Simulation summary

Ca in Im-3m, #229 | DFT (LDA) (remark: doubtful) | Drude plasma energy ħω_p averaged over directions: 2.839 eV